First-principles data

With PBEsol on r2SCAN geometries, we obtain for Sn at an W site in a-W$_{36}$Si$_{14}$N$_{50}$ (averaged over the different sites) (remark: not checked against measurements; a learned potential made the glass; the glass settled further at some sites) a substitution energy (against bulk Sn and bulk W) of 1.58 eV.